Simulation summary

NaI (Cmmm) was studied in GW (G0W0 from PBE), where its computed band gap equals 4.32 eV. Measurements on NaI (Fm-3m) find a band gap of 5.8 eV.

GaNbO4 (P2_1/c) was studied in GGA-PBEsol, where its density equals 6.332 g/cm³, its mean distance to the nearest neighbour equals 1.993 Å, its lattice constant a equals 4.924 Å, its lattice constant b equals 4.937 Å, its lattice constant c equals 4.890 Å and its β of the conventional cell equals 90.52 °.

Within GGA-PBE, LiSrIn3P4 (P-43m) is found to have a volume of 27.0 Å³ per atom.

MgZnO2 (Pmn2_1) (under biaxial strain of +1% in the (001) plane) was studied in GGA-PBEsol, where its mean electron effective mass equals 0.26 electron masses.